Simulation summary

r2SCAN with HSE06 band edges predicts that Co substituting for Sr in Au2SrO4 [I41/a, no. 88] has a number of unpaired electrons per defect of charge +1 of 4 and a number of unpaired electrons per defect of charge 0 of 3.